1. Ta2ReOs(3 3 1) surface [No. 225]: r²SCAN surface energy 3.07 J/m2